Computed values

1. CuAu4Zn3 [I4/mmm, #139]: r²SCAN volume-normalised absorption cross-section of a small spherical particle in water over 400–700 nm 23 μm²/μm³, volume-normalised absorption cross-section of a small spherical particle in water over 700–1350 nm 0.72 μm²/μm³